Calculated properties

bare Co(0001), surface Co atom (bonded to 9 Co, and to Cl of the adsorbate; 0.1 Å above the adsorbate-free surface's top heavy atom; one of 4 alike) beside intact adsorbed ZrCl4, coverage 1.19 per nm² / PBEsol ΔSCF on r2SCAN+rVV10 geometries (remark: its lab check passed, but had no case like this; its calibration, in a metal, may not carry over; about the mean of a spin-split line) / Co 2p3/2 BE (vs. E$_{F}$, one-point calibration to experiment): 778.14 eV